Computed values

- cubic Cu7Sb in #225: DFT-PBEsol K_0 142 GPa
- orthorhombic Hf2FeIr3 in #65, +0.75% uniaxial strain along [001]: SevenNet-l3i5 (machine-learned potential) atomic volume 16.2 Å3/atom